Simulation summary

| compound | system | method | remark | result |
|---|---|---|---|---|
| single gas-phase pair of neutral Be and O atoms | lowest electronic state found, relative to the separate atoms | scalar-relativistic ωB97M-V | not checked against measurements | interaction energy (0.05 Å apart) 6743.7 eV; interaction energy (0.07 Å apart) 4336.8 eV; interaction energy (0.1 Å apart) 2628.1 eV; interaction energy (0.125 Å apart) 1872.0 eV; interaction energy (0.15 Å apart) 1387.6 eV; interaction energy (0.2 Å apart) 818.6 eV |
| single gas-phase pair of neutral Br and Ag atoms | lowest electronic state found, relative to the separate atoms | scalar-relativistic LDA | not checked against measurements | interaction energy (0.3 Å apart) 9939.8 eV; interaction energy (0.35 Å apart) 6698.2 eV; interaction energy (0.4 Å apart) 4744.0 eV; interaction energy (0.45 Å apart) 3355.9 eV; interaction energy (0.5 Å apart) 2396.4 eV; interaction energy (0.6 Å apart) 1326.6 eV |
| single gas-phase pair of neutral Fe and Ta atoms | lowest electronic state found, relative to the separate atoms | scalar-relativistic ωB97M-V | not checked against measurements; lacks spin-orbit coupling, which matters here | interaction energy (1 Å apart) 121.1 eV; interaction energy (1.1 Å apart) 69.80 eV; interaction energy (1.2 Å apart) 39.51 eV; interaction energy (1.3 Å apart) 21.51 eV; interaction energy (1.4 Å apart) 11.12 eV; interaction energy (1.5 Å apart) 5.353 eV |
| an isolated pair of neutral Cr and In atoms | lowest electronic state found, relative to the separate atoms | scalar-relativistic LDA | not checked against measurements | interaction energy (0.6 Å apart) 1038.3 eV; interaction energy (0.7 Å apart) 585.6 eV; interaction energy (0.8 Å apart) 352.3 eV; interaction energy (0.9 Å apart) 223.6 eV; interaction energy (1 Å apart) 147.0 eV; interaction energy (1.1 Å apart) 97.90 eV |
| single gas-phase pair of neutral Sn and Lu atoms | lowest electronic state found, relative to the separate atoms | scalar-relativistic Hartree-Fock | not checked against measurements | interaction energy (1.5 Å apart) 37.37 eV; interaction energy (1.6 Å apart) 25.63 eV; interaction energy (1.8 Å apart) 12.22 eV; interaction energy (2 Å apart) 5.849 eV; interaction energy (2.2 Å apart) 2.304 eV; interaction energy (2.4 Å apart) 0.071 eV |
| single gas-phase pair of neutral Te and Xe atoms | lowest electronic state found, relative to the separate atoms | scalar-relativistic CCSD(T) | not checked against measurements | interaction energy (0.8 Å apart) 810.8 eV; interaction energy (0.9 Å apart) 520.6 eV; interaction energy (1 Å apart) 337.6 eV; interaction energy (1.1 Å apart) 224.9 eV; interaction energy (1.2 Å apart) 153.9 eV; interaction energy (1.3 Å apart) 107.4 eV |
| single gas-phase pair of neutral P and Rb atoms | lowest electronic state found, relative to the separate atoms | scalar-relativistic r2SCAN | not checked against measurements | interaction energy (0.5 Å apart) 1129.5 eV; interaction energy (0.6 Å apart) 635.4 eV; interaction energy (0.7 Å apart) 387.6 eV; interaction energy (0.8 Å apart) 254.0 eV; interaction energy (0.9 Å apart) 173.5 eV; interaction energy (1 Å apart) 117.6 eV |
| single gas-phase pair of neutral Mn and Rb atoms | lowest electronic state found, relative to the separate atoms | scalar-relativistic LDA | not checked against measurements | interaction energy (0.25 Å apart) 9564.4 eV; interaction energy (0.3 Å apart) 6316.7 eV; interaction energy (0.35 Å apart) 4253.9 eV; interaction energy (0.4 Å apart) 2910.1 eV; interaction energy (0.45 Å apart) 2069.3 eV; interaction energy (0.5 Å apart) 1519.2 eV |